RaSn(BO3)2 [R-3] by r2SCAN + SOC -> magnitude of the valence-band spin splitting 0.00 meV, valence-band spin-splitting constant 0.00 eV Å, conduction-band spin splitting 0.00 meV, spin-splitting coefficient α for conduction electrons 0.00 eV Å
Be₂F₆Mg [C2/c] by r2SCAN + SOC -> magnitude of the valence-band spin splitting 0.00 meV, valence-band spin-splitting constant 0.00 eV Å, conduction-band spin splitting 0.00 meV, spin-splitting coefficient α for conduction electrons 0.00 eV Å
Se₄TeZr [C2/m] by r2SCAN + SOC -> magnitude of the valence-band spin splitting 0.00 meV, valence-band spin-splitting constant 0.00 eV Å, conduction-band spin splitting 0.00 meV, spin-splitting coefficient α for conduction electrons 0.00 eV Å
Zr(SO4)2 [Pnma] by r2SCAN + SOC -> magnitude of the valence-band spin splitting 0.00 meV, valence-band spin-splitting constant 0.00 eV Å, conduction-band spin splitting 0.00 meV, spin-splitting coefficient α for conduction electrons 0.00 eV Å
C₆H₆N₄O [P2₁/c] by r2SCAN + SOC -> magnitude of the valence-band spin splitting 0.00 meV, valence-band spin-splitting constant 0.00 eV Å, conduction-band spin splitting 0.00 meV, spin-splitting coefficient α for conduction electrons 0.00 eV Å
C2H2BClF3N [P-1] by r2SCAN + SOC -> magnitude of the valence-band spin splitting 0.00 meV, valence-band spin-splitting constant 0.00 eV Å, conduction-band spin splitting 0.00 meV, spin-splitting coefficient α for conduction electrons 0.00 eV Å
Cs₂HfSe₃ [Cmcm] by r2SCAN + SOC -> magnitude of the valence-band spin splitting 0.00 meV, valence-band spin-splitting constant 0.00 eV Å, conduction-band spin splitting 0.00 meV, spin-splitting coefficient α for conduction electrons 0.00 eV Å
Cs4Ga2Se5 [P-1] by r2SCAN + SOC -> magnitude of the valence-band spin splitting 0.00 meV, valence-band spin-splitting constant 0.00 eV Å, conduction-band spin splitting 0.00 meV, spin-splitting coefficient α for conduction electrons 0.00 eV Å
AuCl₄Rb₅ [I4/mmm] by r2SCAN + SOC -> magnitude of the valence-band spin splitting 0.00 meV, valence-band spin-splitting constant 0.00 eV Å, conduction-band spin splitting 0.00 meV, spin-splitting coefficient α for conduction electrons 0.00 eV Å
microcline AlKO₈Si₃ by r2SCAN + SOC -> magnitude of the valence-band spin splitting 0.00 meV, valence-band spin-splitting constant 0.00 eV Å, conduction-band spin splitting 0.00 meV, spin-splitting coefficient α for conduction electrons 0.00 eV Å
KLa₅O₁₃V₂ [C2/m] by r2SCAN + SOC -> magnitude of the valence-band spin splitting 0.00 meV, valence-band spin-splitting constant 0.00 eV Å, conduction-band spin splitting 0.00 meV, spin-splitting coefficient α for conduction electrons 0.00 eV Å
KOH [Cmc21] by r2SCAN + SOC -> magnitude of the valence-band spin splitting 0.00 meV, conduction-band spin splitting 0.00 meV
C₁₄H₁₂ClNO [Pc] by r2SCAN + SOC -> magnitude of the valence-band spin splitting 0.00 meV, conduction-band spin splitting 0.00 meV
As₄AtNaO₆ [P6/mmm] by r2SCAN + SOC -> magnitude of the valence-band spin splitting 0.00 meV, valence-band spin-splitting constant 0.00 eV Å, conduction-band spin splitting 0.00 meV, spin-splitting coefficient α for conduction electrons 0.00 eV Å
C₆H₈Br₂Cl₄N₄Pd [C2/c] by r2SCAN + SOC -> magnitude of the valence-band spin splitting 0.00 meV, valence-band spin-splitting constant 0.00 eV Å, conduction-band spin splitting 0.00 meV, spin-splitting coefficient α for conduction electrons 0.00 eV Å
thallium(I) dichromate (Tl₂Cr₂O₇) [P1̄] by r2SCAN + SOC -> magnitude of the valence-band spin splitting 0.00 meV, valence-band spin-splitting constant 0.00 eV Å, conduction-band spin splitting 0.00 meV, spin-splitting coefficient α for conduction electrons 0.00 eV Å